Sr-Ga-Al compound SrGa2Al [No. 62], (001) slab, 11.4 Å slab by DFT-r2SCAN → avg. NN distance rNN 2.744 Å, slab thickness between the outermost nuclei 9.520 Å, shortest interatomic distance 2.555 Å
Ag-Cu compound Ag5Cu2 [No. 166], (11-20) slab, 7.0 Å slab by DFT-r2SCAN → avg. NN distance rNN 2.651 Å, slab thickness between the outermost nuclei 5.772 Å, shortest interatomic distance 2.379 Å
Hf-Fe-Pt compound Hf4FePt [No. 124], (101) slab, 8.3 Å slab by DFT-r2SCAN → avg. NN distance rNN 2.563 Å, slab thickness between the outermost nuclei 6.876 Å, shortest interatomic distance 2.475 Å
(11-20)-oriented Nb2CN surface [No. 194], 6.2 Å slab by DFT-r2SCAN → avg. NN distance rNN 2.108 Å, slab thickness between the outermost nuclei 4.706 Å, shortest interatomic distance 2.085 Å